Computed values

| Formula | Symmetry | System | Theory | Remark | Result |
|---|---|---|---|---|---|
| Co4NiSi10 | No. 12 | uniaxial strain ∥ [001]: +1.6% | LDA | - | D(E) averaged from about 0.4 eV below to about 0.4 eV above EF 0.292 states/eV per atom |
| HfN3TiZr | No. 187 | (0001) biaxial strain, ε∥ = +1%, ε⊥ = 0 | LDA | - | D(E) averaged from about 0.4 eV below to about 0.4 eV above EF 0.300 states/eV per atom |
| MoO6Re | No. 129 | - | rSCAN | doubtful | D(E) averaged from about 0.4 eV below to about 0.4 eV above EF 0.154 states/eV per atom |
| ordered Sn1.25Ge0.75C | No. 156 | - | PBEsol | - | D(E) averaged from about 0.4 eV below to about 0.4 eV above EF 0.205 states/eV per atom |
| Al2GaInN3Sb | No. 1 | - | SCAN | - | D(E) averaged from about 0.4 eV below to about 0.4 eV above EF 0.130 states/eV per atom |
| SnGe10Si | Pm | - | LDA | - | D(E) averaged from about 0.4 eV below to about 0.4 eV above EF 0.057 states/eV per atom |
| ordered Sn0.25Si0.75 | No. 156 | under 3 GPa pressure | rev-vdW-DF2 | - | D(E) averaged from about 0.4 eV below to about 0.4 eV above EF 0.161 states/eV per atom |
| ordered Hf2.5Zr2.5Pt3 | No. 38 | - | PBEsol | - | D(E) averaged from about 0.4 eV below to about 0.4 eV above EF 0.955 states/eV per atom |
| MoSe4Sn | No. 11 | +3% [010]/[100] shear strain | LDA | - | D(E) averaged from about 0.4 eV below to about 0.4 eV above EF 0.352 states/eV per atom; strain-induced change in total energy 2.748 meV per atom; shear component of the stress tensor 1.282 GPa |
| ordered YNi4Ga0.5Al0.5 | No. 65 | (010) plane strained biaxially by -0.5% | PBEsol | - | D(E) averaged from about 0.4 eV below to about 0.4 eV above EF 0.664 states/eV per atom; strain-induced change in total energy 0.609 meV per atom; mean in-plane stress σ∥ (positive = tensile) -1.491 GPa |
| TiNbO4 | Pmn21 | +2.4% biaxial strain in the (100) plane, other dimensions held | PBE | - | D(E) averaged from about 0.4 eV below to about 0.4 eV above EF 0.411 states/eV per atom |
| NbS3Se5W3 | No. 8 | uniaxial strain ∥ [001]: -1% | PBE+D3(BJ) | doubtful | D(E) averaged from about 0.4 eV below to about 0.4 eV above EF 0.270 states/eV per atom |
| Ba2Cu3LaO7 | No. 47 | - | r²SCAN+D4 | doubtful | D(E) averaged from about 0.4 eV below to about 0.4 eV above EF 0.292 states/eV per atom |
| Hf5N6Zr | No. 189 | uniaxial strain ∥ [0001]: +2.25%, transverse dimensions constant | PBE | - | D(E) averaged from about 0.4 eV below to about 0.4 eV above EF 0.292 states/eV per atom; strain-induced change in total energy 9.560 meV per atom; σ (uniaxial, tension positive) 11.26 GPa |
| W2TiRuO8 | P2/m | +3% biaxial strain in the (001) plane | r2SCAN | - | D(E) averaged from about 0.4 eV below to about 0.4 eV above EF 0.446 states/eV per atom |
| MnFe2Ni9 | P4/mmm | - | PBEsol | - | D(E) averaged from about 0.4 eV below to about 0.4 eV above EF 0.845 states/eV per atom; spin polarization near EF -34.01 %; maximum local spin moment 3.219 μB |